Computed values

Within r2SCAN+U, CuCr3O8 [C2/m] is found to have a Cu local moment of -0.20 μB.
CoNi<sub>9</sub>Sb<sub>2</sub> [P4/mmm] was studied in r²SCAN, where its per-atom electron population of the occupied Sb(5p) states equals 3.6 and its centroid of the occupied Sb 5p PDOS (E<sub>F</sub> = 0) equals -5.53 eV.
Within r2SCAN+rVV10, MgSiSe<sub>3</sub> [P2<sub>1</sub>/c] is found to have a second-order elastic constant C<sub>46</sub> of 2.4 GPa.
Within r²SCAN, Gd<sub>2</sub>RhGa<sub>4</sub>Ge<sub>2</sub> [I4/mmm] is found to have a mean net atomic charge of Gd from Bader analysis of 1.43 e, a mean net atomic charge of Rh from Bader analysis of -1.10 e, a mean net atomic charge of Ga from Bader analysis of 0.18 e and a mean net atomic charge of Ge from Bader analysis of -1.25 e.
Within r²SCAN, Ca4N2S [Cmcm] is found to have an effective mass of holes in the a direction of 0.60 mₑ, a hole effective mass along the b axis of 4.1 mₑ and a hole effective mass along [001] of 5.8 mₑ.
Within r²SCAN, CuZn4 [I4/m] is found to have an average QTAIM atomic volume of Cu of 13.3 Å3 and an average QTAIM atomic volume of Zn of 13.3 Å3.
Na<sub>2</sub>BaSr<sub>2</sub>Sn<sub>2</sub> [R-3m] was studied in r²SCAN, where its ΔE(VB1–VB2) equals 0.00 eV.
Within r2SCAN+rVV10, C<sub>3</sub>H<sub>8</sub>N<sub>4</sub>O<sub>2</sub> [P2<sub>1</sub>/c] is found to have a mean net atomic charge of C from Bader analysis of 0.70 e, a mean net atomic charge of H from Bader analysis of 0.21 e, a mean net atomic charge of O from Bader analysis of -0.56 e and a mean net atomic charge of N from Bader analysis of -0.67 e.
Mo<sub>5</sub>Mn [Cmmm] was studied in r²SCAN, where its imaginary part of the dielectric constant due to interband transitions at 0.5 eV equals 86, its imaginary part of the dielectric constant due to interband transitions at 0.75 eV equals 66, its imaginary part of the dielectric constant due to interband transitions at 1 eV equals 56, its imaginary part of the dielectric constant due to interband transitions at 1.25 eV equals 53, its imaginary part of the dielectric constant due to interband transitions at 1.5 eV equals 45 and its imaginary part of the dielectric constant due to interband transitions at 2 eV equals 30.
Within r²SCAN, NaRaCuF<sub>6</sub> [P312] is found to have a ΔE<sub>hull</sub> of 8 meV atom⁻¹, an atomisation energy per atom of 4.12 eV per atom, a D<sub>calc</sub> of 4.75 g/cc and a heat of formation with spin-orbit effects included of -2.814 eV per atom.
Within r2SCAN+rVV10, Y<sub>4</sub>SnTe<sub>3</sub> [I4/mmm] is found to have a mean net atomic charge of Y from Bader analysis of 1.66 e, a mean net atomic charge of Sn from Bader analysis of -2.02 e and a mean net atomic charge of Te from Bader analysis of -1.54 e.
MnH3C7O3 [P-1, #2] was studied in r2SCAN+rVV10, where its electron effective mass m* equals 13.00 mₑ.
Within r²SCAN, CaCuAsO<sub>4</sub> [Imma] is found to have a mean net atomic charge of Ca from Bader analysis of 1.64 e, a mean net atomic charge of Cu from Bader analysis of 0.66 e, a mean net atomic charge of As from Bader analysis of 2.79 e and a mean net atomic charge of O from Bader analysis of -1.27 e.
Within r2SCAN+rVV10, SrCa<sub>8</sub>As<sub>6</sub> [R-3] is found to have a second-order elastic constant C<sub>11</sub> of 78.0 GPa, a second-order elastic constant C<sub>12</sub> of 35.7 GPa, a second-order elastic constant C<sub>13</sub> of 31.8 GPa, a second-order elastic constant C<sub>33</sub> of 40.6 GPa, a second-order elastic constant C<sub>44</sub> of 34.7 GPa and a second-order elastic constant C<sub>14</sub> of 0.0 GPa.
K2CoCl4F2 [C2/m] was studied in r2SCAN+U, where its ΔE<sub>hull</sub> equals 123 meV atom⁻¹ and its D<sub>calc</sub> equals 2.61 g/cc.
Ba<sub>2</sub>GdO<sub>4</sub> [I4/mmm] was studied in r²SCAN, where its d<sub>NN</sub>(Gd–O) equals 2.20 angstrom and its d<sub>NN</sub>(Ba–O) equals 2.52 angstrom.